Au2InSn2 (P21/m); r2SCAN; formation energy -0.11 eV/atom
Sr2Au2Bi3 (C2/m); r2SCAN+rVV10; electrons per atom (filled shells, Au 5d) 9.7; band centre from the Fermi level (filled shells, Au 5d) -4.48 eV; electrons per atom (filled shells, Bi 6s) 1.9; band centre from the Fermi level (filled shells, Bi 6s) -10.95 eV; electrons per atom (filled shells, Bi 6p) 3.7; band centre from the Fermi level (filled shells, Bi 6p) -2.73 eV
ScCoIrIn (F-43m); r2SCAN; elastic constant (C11) 201 GPa; elastic constant (C12) 117 GPa; elastic constant (C44) 91.8 GPa
Mo4Fe2N (Fd-3m); r2SCAN; volume 12.9 Å³/atom
Li8TaO6 (P-1); HSE06; computed band gap 1.72 eV
KVHSe2O7 (P21/m); r2SCAN+U; Neel temperature 2.8 K; mean field temperature 8.8 K; Curie Weiss temperature -6.1 K; magnon bandwidth 5.3 meV; fastest magnon speed 3.1 km/s
Sc8PdGa2 (C2/m); r2SCAN; field gradient Vzz (Pd) -4.85 ×10²¹ V/m²; field gradient's asymmetry (Pd) 0.03; quadrupole coupling size (Pd) 77.3 MHz; highest NQR line (Pd) 23.2 MHz; field gradient Vzz (Ga) 3.81 ×10²¹ V/m²; field gradient's asymmetry (Ga) 0.23
Nb2PdSe6 (C2/m); r2SCAN+rVV10; absorption of a small sphere in water (400 to 700 nm) 9.8 μm²/μm³; absorption of a small sphere in water (700 to 1350 nm) 4.2 μm²/μm³
MgCuSi2As4 (I-4); r2SCAN; bulk modulus 72 GPa
RbK4CuO2Se (P4/mmm); r2SCAN+rVV10; volume 27.4 Å³/atom
ZnGaAlTe4 (I-4); r2SCAN + spin-orbit coupling; r2SCAN gap with the coupling 1.12 eV
IrF3 (C2/m); HSE06; computed band gap 3.71 eV